glassy Ti-Si (40 at.% Si, balance Ti) by DFT-r2SCAN (remark: a learned potential made the glass; this method failed its lab check) -> total thermal conductivity κ at 300 K 4.26 W m-1 K-1, electron thermal conductivity at 300 K 3.45 W m-1 K-1, κ_ph at 300 K 0.81 W m-1 K-1
glassy Si0.64B0.36O1.82 by r²SCAN with HSE06's shift (remark: a learned potential made the glass) -> theoretical Tauc gap energy E_T 8.376 eV, optical constant n at 633 nm 1.455
amorphous WO3, interstitial Cu by DFT-HSE06 (remark: this method missed its lab check; a learned potential made the glass; only 3 of 6 sites gave a value) -> site-to-site standard deviation of the vertical transition level (+3 → +2) relative to the valence band maximum 0.12 eV
glassy Sn0.72Si0.28Ox by r²SCAN+rVV10 (remark: a learned potential made the glass) -> material density 5.171 g cm⁻³, Young's modulus E 93.752 GPa, average cation coordination 5.200, average distance between bonded atoms 1.966 Å, formation energy relative to the pure elements -2.022 eV/atom
glassy SnGaInOx (Sn:Ga:In = 75:16:9) by r²SCAN+rVV10 (remark: a learned potential made the glass) -> electronic dielectric constant ε_el 4.13, ε_s 13.6
melt-quenched amorphous Fe0.6Al0.19B0.14Si0.07 by DFT-r2SCAN (remark: a learned potential made the glass; this method failed its lab check) -> κ_ph at 300 K 0.87 W m-1 K-1
glassy Se0.49Ga0.3As0.21 by r²SCAN+rVV10 (remark: a learned potential made the glass) -> electronic dielectric constant ε_el 8.44, ε_s 12.9
glassy silicon-hydrogen (51 at.% Si and 49 at.% H, ρ = 1.882 g/cm³) by r²SCAN+rVV10 (remark: a learned potential made the glass) -> Young's modulus E 54.717 GPa, average coordination number Z 4.000, average distance between bonded atoms 2.324 Å, formation energy relative to the pure elements 0.169 eV/atom, hydrostatic stress (compression positive) 3.567 GPa
amorphous La2Si2O7, F on O's site by DFT-HSE06 (remark: this method failed its lab check; a learned potential made the glass; the carrier often lies away from the defect) -> standard deviation of the (+1/0) charge transition level above the VBM across sites 0.42 eV, standard deviation of the (0/-1) charge transition level above the VBM across sites 0.58 eV, standard deviation of the (+1/-1) charge transition level above the VBM across sites 0.44 eV
glassy Zr0.46Sc0.22Hf0.18Al0.14O1.82 by r²SCAN+rVV10 (remark: a learned potential made the glass) -> material density 5.658 g cm⁻³, Young's modulus E 146.194 GPa, average cation coordination 6.082, average distance between bonded atoms 2.083 Å, formation energy relative to the pure elements -3.648 eV/atom
amorphous TiO2, Fe on Ti's site by DFT-HSE06 (remark: this method failed its lab check; a learned potential made the glass; the carrier often lies away from the defect) -> standard deviation of the (-2/-3) charge transition level above the VBM across sites 0.15 eV
glassy O-Al-Si (25 at.% Al and 12.5 at.% Si, balance O), Co-on-Al substitution, site-averaged by DFT-r2SCAN (remark: the same calculation in HSE06 failed its lab check; a learned potential made the glass) -> (+/0) level relative to the valence band maximum 0.14 eV, (0/-) level relative to the valence band maximum 2.15 eV, (-/2-) level relative to the valence band maximum 4.85 eV